DFT results

Mg diffusion along the Σ19 (331)[1-10] symmetric tilt grain boundary in fcc Al | PBEsol (remark: the same calculation in r2SCAN missed its lab check) | Mg_Al–V_Al pair migration barrier along [1-10]: 0.81 eV | Mg_Al–V_Al pair migration barrier along [11-6]: 1.10 eV